Computed values

According to SOGGA, HfSn4S6Se4 [P3m1] (-0.75% biaxial strain in the (0001) plane) (remark: doubtful: the gap is so narrow that the bands may be crossed or inverted) has a calculated smallest valence-to-conduction band gap at the same k-point of 0.901 eV.
At the HSE06 level, In3Ga2As5 [#160] (biaxial ε∥ = +1.5%, (0001) plane) shows a calculated smallest valence-to-conduction band gap at the same k-point of 0.366 eV.
According to HSE06, Si3N2O3 [#63] (remark: doubtful: it relaxed to a cell whose proportions differ from the given one's by over 8%) has a calculated smallest valence-to-conduction band gap at the same k-point of 4.971 eV, a hole effective mass (harmonic mean over directions) of 0.979 m0, a Hill shear modulus of 126.4 GPa, an E_VRH of 318.5 GPa, a ν (Hill average) of 0.259 and a longitudinal wave velocity of the polycrystalline aggregate of 10.27 km/s.
At the DD-RSH-CAM level, BaSr5SSe3Te2 [#8] (-1.6% strain applied along the [100] axis) shows a calculated smallest valence-to-conduction band gap at the same k-point of 3.392 eV.